Calculations on In6AlGa3P4As6 (Pm, monoclinic) with DFT-HSE06 yield an energy of mixing from In3Ga2P2As3 and In3Al2P2As3 in the R3m structure of -1.969 meV/atom.